DFT results

clean (111) surface of iridium, surface Ir atom (bonded to 9 Ir, and to Zr of the adsorbate; level with the adsorbate-free surface's top heavy atom; one of 2 alike) beside intact adsorbed Zr(NEtMe)4, areal coverage of 0.63 per square nanometer by r2SCAN+rVV10 -> lower end of the Ir–Ir bond-length range 2.68 Å, d_max(Ir–Ir) 2.77 Å, iridium–zirconium bond distance to the adsorbate 2.87 Å